DFT results

[PET-OMAD-S (machine-learned potential)] Al2Ga3InN6 in P3m1: lowest optical phonon at the zone centre (negative if imaginary) = 62.85 cm⁻¹
[DFT (PBEsol)] GaB2N2P in P3m1: lowest optical phonon at the zone centre (negative if imaginary) = 165.6 cm⁻¹